extra Al atom adsorbed on the terminating Al/Rh layer of CsCl-type RhAl(211), non-reconstructed surface by RPBE + transition-state theory with r²SCAN vibrations (remark: the same calculation in r2SCAN missed its lab check on pure metals' adatoms; this ideal face wouldn't be stable in equilibrium) -> decimal logarithm of the defect diffusivity in cm²/s for surface migration across [01-1] at 300 °C -12.5, log10 of the surface mass-transport diffusivity δD (cm³/s) at 100 °C across [01-1], stoichiometric crystal -29.8, log10 of the surface mass-transport diffusivity δD (cm³/s) at 300 °C across [01-1], stoichiometric crystal -22.9, log10 of the surface mass-transport diffusivity δD (cm³/s) at 400 °C across [01-1], stoichiometric crystal -21.0
one P-for-Si substitution 0.5 Å deep in tetragonal WSi2(112) with Si termination by rev-vdW-DF2 -> height h of P above the top atoms of the bare surface -0.57 Å, off-site displacement of P 0.06 Å, P–Si nearest-neighbour distance 2.47 Å, P–W nearest-neighbour distance 2.54 Å, QTAIM charge of P -0.74 e, maximum displacement of the host atoms 0.22 Å
CoSi [P213], Mo on Si's site by r²SCAN -> point-defect relaxation volume from a 216-site supercell calculation 6.5 Å^3, distance from the point-defect atom to the closest cobalt atom 2.40 Å, displacement of the Mo defect atom from its site center 0.08 Å, Bader charge of the Mo defect atom 0.76 e
HfSi [Pnma], stoichiometric compound by r²SCAN + transition-state theory with r²SCAN vibrations (remark: this method missed its lab check on diffusion in compounds; a lower path may exist) -> diffusion activation energy Q in the b direction at 300 °C for net transport of entire formula units (not tracer diffusion) 5.68 eV, lg(D_∥b/(cm²/s)) for net, non-tracer transport of complete formula units, T = 100 °C -76.5, lg(D_∥b/(cm²/s)) for net, non-tracer transport of complete formula units, T = 300 °C -49.8, lg(D_∥b/(cm²/s)) for net, non-tracer transport of complete formula units, T = 400 °C -42.4, D_0,b(formula unit), net transport, not tracer 1 cm²/s, b-axis activation volume for net diffusive transport of whole formula units (not tracer diffusion) 1.39 atomic volumes
isolated slab with 4 metal-atom layers built from bulk ferroelectric Pca21 Hf0.5Zr0.5O2 in the (010) orientation, polar c axis, alternating Hf/Zr planes, 2 × (O → 2 F) per 27 Å² surface cell on each side by HSE06 on r²SCAN+rVV10 geometries (remark: this method missed its lab check; it may have no barrier to the lower form; only metastable; the k-mesh can miss a band edge) -> ionisation potential from the bulk valence band maximum at the higher-vacuum-level face 10.89 eV, E_vac − E_VBM(bulk) on the side with the lower vacuum level 8.64 eV
Si-I, Rh at an interstitial site, 0 charge state, S = 1/2, near-C2v symmetry by r²SCAN on HSE06 geometries (remark: sensitive to the k-mesh) -> net spin magnetization summed over all Rh sites 0.39 electrons, net spin magnetization summed over all Si sites 0.61 electrons
lone Pd atom on a free-standing graphene membrane with a 21.8° tilt grain boundary consisting of pentagons and heptagons by RPBE on r²SCAN+rVV10 geometries (remark: the same calculation in r2SCAN+rVV10 missed its lab check) -> depth of the deepest binding site below the free-atom energy (positive if bound) 0.90 eV, energy at the top of the pass-through barrier, relative to the atom far from the sheet 5.32 eV, lowest-energy-site energy with respect to an adatom on the pristine monolayer -0.24 eV, energy relative to an adatom on the pristine sheet at the transition state for passing through 5.97 eV
Al3Sc [Pm-3m], free-standing 0.61 nm thick (100) film, 3 atomic layers, both faces Al-terminated, with 6 F atoms/nm² adsorbed in an ordered layer on the top face by PBEsol on rescaled r²SCAN geometries (remark: not checked against measurements) -> fluorine adsorption energy ΔE_ads per adatom (referenced to ½ F2, negative if favorable, without zero-point correction) -4.31 eV